Calculated properties

We ran HSE06 on the O_N defect in h-BN in #194 (at the measured lattice, charge 0, spin 1/2, about Cs symmetry, nucleus: N with 3 B at 1.42 to 1.47 Å, 1.47 Å from the atom with the most spin, mean of 2 alike) and found that its net p spin on the atom (in its PAW sphere) is 0.001 electrons.
When bond cleavage in adsorbed AlH₃(N(CH₃)₃) yielding the adsorbates AlH₃ and N(CH₃)₃ on aluminum-terminated Al₃Ta(110) is calculated with optB88-vdW//rev-vdW-DF2 (remark: the same calculation in rev-vdW-DF2 missed its lab check), the activation barrier from the adsorbed reactant is 0.55 eV and the energy of the transition state relative to the gas-phase reactant is -0.98 eV.
We ran B3LYP-D4/C-PCM on the OH⁻-induced splitting of the Si–N bond of the water-solvated silicon nitride cluster Si(NH₂)₃-N(SiH₃)₂ (3 further explicit waters, etchant at 1 mol/L, associative path) (remark: this method missed its lab check; ωB97M-V's Si-N barriers are far below those from measured etch rates) and found that its Gibbs energy rise at 25 °C (between the two points that set ωB97M-V's barrier) is 71.2 kJ/mol.
When the reaction [C2H3O2]* + Mo(PhEt)2 → [C2H3O2]Mo(PhEt)* + PhEt (Mo(PhEt)2 = bis(ethylbenzene)molybdenum) at a full inhibitor layer of acetic acid (bound by AcOH + NH2* → C2H3O2* + NH3; 4.3 per nm²) on amorphous Si₃N₄ with surface densities of 4.3 NH₂ and 4.3 NH per nm² (1.16 nm² cell, gas at 10 Pa) is calculated with transition-state theory on HSE06-D3(BJ)//r2SCAN+rVV10 (remark: not checked against measurements; from a constrained structure, not a true saddle; its edge-sharing tetrahedra may be unusually reactive; one patch of a glass that a learned potential made; the slab has a lower form; the top may be a constrained point on the way into the layer; with estimated vibrations), the log10 of the reverse rate constant in s⁻¹ (250 °C) is 6.2 and the log10 of the reaction probability per collision (250 °C) is -24.3.
When a surface Al atom (bonded to 3 O, and to Cl of the adsorbate; 0.2 Å below the adsorbate-free surface's top heavy atom) beside reacted SiCl4 (split into Cl2Si (on O) and 2 × Cl (on Al)) on bare amorphous Al₂O₃ substrate (coverage 0.90 per nm²) is calculated with r2SCAN ΔSCF on r2SCAN+rVV10 geometries (remark: its lab check passed, but had no case like this; one small patch, and a learned potential made the glass; other products may be lower), the core-level Al 2p3/2 binding-energy shift (relative to the substrate's own line) is 0.61 eV, the initial-state part of the Al 2p3/2 shift (relative to the substrate's own line) is 0.50 eV and the final-state (screening) part of the Al 2p3/2 shift (relative to the substrate's own line) is 0.11 eV.
We ran ωB97X-D3(BJ) on the gas-phase protolysis Ir(C2H4)2Cp + HCOOH → Ir(C2H4)2(HCOO) + CpH and found that its Ir-O distance (new bond in the first product) is 2.15 Å, its Ir-O Mayer bond order (new bond in the first product) is 0.79, its Hirshfeld charge on the Ir in the first product is 0.24 e, its H-C distance (new bond in the second product) is 1.11 Å and its H-C Mayer bond order (new bond in the second product) is 0.92.
We ran HSE06 on an O_F-Vac_Ca pair in fluorite CaF₂ (in its lowest form at each charge) (remark: the supercell may bias an open shell's anisotropy; not checked against measurements) and found that its lowest principal value of the elastic dipole (positive if it expands the crystal) (charge -2, Fermi level at the valence band top) is 10.7 eV, its middle principal value of the elastic dipole (positive if it expands the crystal) (charge -2, Fermi level at the valence band top) is 10.9 eV and its highest principal value of the elastic dipole (positive if it expands the crystal) (charge -2, Fermi level at the valence band top) is 11.0 eV.
We ran RPBE ΔSCF on r2SCAN+rVV10 geometries on a surface Ru atom (bonded to 6 Al and 4 Ru, and to O of the adsorbate; 0.1 Å above the adsorbate-free surface's top heavy atom) beside intact adsorbed H2O on bare RuAl(110) surface (coverage 1.00 per nm²) (remark: its lab check passed, but had no case like this) and found that its core-level Ru 3d5/2 binding-energy shift (relative to the substrate's own line) is 0.09 eV.